Computed values

In4Co4BiSb3 (space group P-43m, No. 215) (uniaxially strained by -1% along [110]) was studied in OFR2, where its electronic DOS in a window of about ±0.4 eV centered on the Fermi energy equals 0.776 states/eV per atom.
Within DFT (PBEsol), LaSc2S3 (space group P-3m1) is found to have a basal-plane ρλ of 12.27 10⁻¹⁶ Ω m², a (ρλ)_c of 11.09 10⁻¹⁶ Ω m², a Poisson's ratio (Hill) of 0.273, a longitudinal wave speed cL in a polycrystal of 6.065 km s⁻¹, a polycrystalline shear wave velocity of 3.391 km s⁻¹ and a Debye temperature ΘD from the average sound velocity of 418.9 K.
Within r2SCAN+D3(BJ), Lu2IClBr4 (space group P1) is found to have a cell volume per atom of 34.4 Å3/atom.
ordered Sr0.5Ca0.5LiSn (space group P-3m1, No. 164) was studied in BEEF-vdW, where its computed energy band gap equals 0.00 eV.